Simulation summary

| crystal | space group | system | functional | remark | bond-stretching force constant k between H and its nearest Al neighbor [eV/Å²] | bond-stretching force constant k between H and its nearest Sb neighbor [eV/Å²] | k_stretch(H–Sb) for the 2nd–3rd closest Sb atoms to H [eV/Å²] | bond-stretching force constant k between H and its 4th closest Sb atom [eV/Å²] | k_stretch(H–Al) for the 2nd closest Al atom to H [eV/Å²] | H–Al bond-stretching force constant k (3rd–4th closest Al atoms) [eV/Å²] |
|---|---|---|---|---|---|---|---|---|---|---|
| AlSb | F-43m | interstitial H, charge +1 | DFT-PBEsol | rough, as an atom is too loosely held to be harmonic | 2.6 | 7.3 | 0.4 | 0.3 | 0.1 | 0.2 |